Calculated properties

compound & space group & case & method & remark & result \\
\hline
(10-10)-oriented Sc$_6$Mg$_2$O surface & P-3m1 & - & the study of a molecule's splitting in DFT (r²SCAN, on a path from the gas that only a learned potential relaxed) & on (10−10) & barrier to splitting gaseous H2 in r2SCAN 0 eV \\
Pd2CuH2 & I4/mmm & (103) surface & r2SCAN & on the second side of (103), with the saddle 0.16 eV below the gas & barrier to splitting gaseous H2 in r2SCAN 0 eV \\
(101)-oriented copper metavanadate surface & P-1 & - & r2SCAN & on (101), next to Cu and O & barrier to splitting gaseous H2 in r2SCAN 0.867 eV; transition-state energy for splitting H2 in r2SCAN 0.87 eV \\
RhGa5 & I4/mcm & (110) surface & r2SCAN & on the first side of (110), nearest to Rh & barrier to splitting gaseous H2 in r2SCAN 0.377 eV \\
(310)-oriented MgZr$_4$N$_5$ surface & I4/m & - & r2SCAN & on (310), next to N and Zr & barrier to splitting gaseous H2 in r2SCAN 0.3 eV; barrier to splitting adsorbed H2 in r2SCAN 0.44 eV; transition-state energy for splitting H2 in r2SCAN 0.30 eV; energy of H2's fragments side by side in r2SCAN -0.16 eV \\
Mn2Fe21B6 & Fm-3m & (111) surface & r2SCAN & on (111), with the saddle 0.29 eV below the gas & barrier to splitting gaseous H2 in r2SCAN 0 eV \\
(0001)-oriented Ba$_2$Cu$_2$Ga surface & R-3m & - & r2SCAN & on (0001), with the saddle 0.05 eV below the gas & barrier to splitting gaseous H2 in r2SCAN 0 eV \\
(10-12)-oriented Mg$_{10}$Zn$_3$Ga$_3$ surface & P-62m & - & r2SCAN & on (10−12), next to Mg and Zn & barrier to splitting gaseous H2 in r2SCAN 0.807 eV; energy of H2's fragments side by side in r2SCAN -0.27 eV; transition-state energy for splitting H2 in r2SCAN 0.81 eV \\
(102)-oriented AgZn$_2$InPo$_4$ surface & I-42m & - & r2SCAN & on (102), next to Po and Zn & barrier to splitting gaseous H2 in r2SCAN 1.377 eV; transition-state energy for splitting H2 in r2SCAN 1.38 eV; energy of H2's fragments side by side in r2SCAN 1.10 eV \\
Zn2TeSe & R3m & (11-20) surface & r2SCAN & on (11−20), next to Se and Zn & barrier to splitting gaseous H2 in r2SCAN 1.113 eV; energy of H2's fragments side by side in r2SCAN 1.00 eV; transition-state energy for splitting H2 in r2SCAN 1.11 eV \\
(213)-oriented Nb$_5$GaSi$_2$ surface & I4/mcm & - & r2SCAN & on (213) & barrier to splitting gaseous H2 in r2SCAN 0 eV \\
(110)-oriented Co$_2$TaGa surface & Fm-3m & - & r2SCAN & on (110), with the saddle 0.43 eV below the gas & barrier to splitting gaseous H2 in r2SCAN 0 eV \\